Simulation summary

DFT-r2SCAN gives C1 Ge1 Si2 (P-4m2, no. 115) (remark: doubtful: it includes the strain energy of another functional's geometry) an energy of mixing ΔE_mix (reference states: SiC and SiGe, both in space group F-43m) of 457.9 meV per atom.
DFT-r2SCAN predicts that C3 Ge1 Si4 (P-43m, no. 215) (remark: doubtful: it includes the strain energy of another functional's geometry) has an energy of mixing ΔE_mix (reference states: SiC and SiGe, both in space group F-43m) of 427.5 meV per atom.